| Compound | Symmetry | System | Method | Result |
|---|---|---|---|---|
| bixbyite In2O3 | Ia-3 | Ta on In's site, C2-symmetric In site, charge +2 | HSE | separation between the tantalum atom and each of its 2 nearest oxygen atoms 1.95 angstrom; longitudinal force constant ΦL(Ta–O) for the 2 O atoms nearest to Ta 10.9 eV/Å²; d(Ta–O) for the 3rd–4th nearest O atoms 1.97 angstrom; spring constant for stretching between tantalum and the 3rd to 4th closest oxygen atoms 10.2 eV/Å²; interatomic distance r between Ta and its 5th–6th closest O atoms 2.12 angstrom; bond-stretching force constant k between Ta and its 5th through 6th closest O atoms 2.8 eV/Å² |
| baddeleyite-type hafnia | - | Ta-for-Hf substitution, charge +1 | HSE | distance between Ta and its nearest O neighbour 1.94 angstrom; k_stretch(Ta–O) for the nearest O 11.0 eV/Å²; d(Ta–O) for the 2nd closest O atom 1.97 angstrom; k_stretch(Ta–O) for the 2nd closest O atom to Ta 7.9 eV/Å²; d(Ta–O) for the 3rd–5th nearest O atoms 2.06 angstrom; spring constant for stretching between tantalum and the 3rd to 5th closest oxygen atoms 5.1 eV/Å² |